Computed values

1. low-density a-InGaZnO₄ (ρ = 5.53 g/cm³), O atom (bonded to 1 In, 1 Ga and 1 Zn at 1.84 to 2.06 Å), quenched structure 1, no defects: HSE06 on r²SCAN geometries (remark: such values missed their lab check; a learned potential made the glass; the sign means little, as η is near 1) nuclear quadrupole coupling constant C_Q of ¹⁷O -5.25 MHz